Computed values

## Hf3ZrN2 (space group Imma)
r2SCAN meta-GGA results
density of states N(E) averaged over approximately EF ± 0.4 eV: 0.397 states/eV per atom